{"compound": "NbCo2Zn", "space_group": "Fm-3m", "system": "-1.2% biaxial strain parallel to (001)", "method": "r2SCAN", "lowest optical phonon frequency at Γ (imaginary shown as negative) [1/cm]": 204.8}